| compound | symmetry | case | theory | remark | result | experiment |
|---|---|---|---|---|---|---|
| AlBNP | P-6m2 | - | DFT-LDA | - | theoretical energy gap 0.6 eV | - |
| TaCoAl2 | Fmmm | - | DFT (PBEsol) | - | lattice parameter a 5.344 Å; cell parameter along the b axis 5.368 Å; lattice parameter c 8.005 Å; density ρ 8.499 g/cm³; nearest-neighbor distance averaged over all atoms 2.672 Å; smallest first-neighbour distance of aluminum 2.672 Å | - |
| AgPd6AuSn4 intermetallic | C2/m | -2% biaxial strain in the (001) plane | DFT (PBEsol) | - | near-Fermi-level density of states (DOS, window half-width ≈ 0.4 eV) 0.350 states/eV per atom; E_strained − E_unstrained 4.095 meV per atom; average in-plane stress (tensile positive) -1.708 GPa | - |
| Co4GaGe3 | R3 | +2% biaxial strain in the (11-20) plane | CHGNet 0.3.0 (machine-learned potential) | - | cell volume per atom 13 Å³/atom | - |
| Cs3KAg2Sb2 (cesium potassium silver antimonide) | Pm | -3% biaxial strain in the (001) plane | HSE06@PBE | - | theoretical energy gap 1.6 eV | - |
| rock-salt BaSe | Fm-3m | at 1 GPa | HSE06@PBE | - | theoretical energy gap 2.7 eV | BaSe (Fm-3m) at ambient pressure: band gap 3.7 eV |
| stannite Cu2CdSnSe4 | I-42m | +1% uniaxial strain along [110] | DFT (r2SCAN) | - | lattice parameter a 5.886 Å; lattice parameter c 11.39 Å; density ρ 5.672 g/cm³; nearest-neighbor distance averaged over all atoms 2.475 Å; smallest first-neighbour distance of tin 2.583 Å; longest Sn–neighbour distance in the first coordination sphere 2.587 Å | unstrained Cu2CdSnSe4 (tetragonal, I-42m): a = 5.834 Å, density 5.77 g/cm³ (calculated from lattice parameters, X-ray) |
| SrPbTi2O6 (strontium lead titanium oxide) | P4/mmm | -2% uniaxial strain along [001] | DFT (r2SCAN) | doubtful | me* 0.69 m_e | - |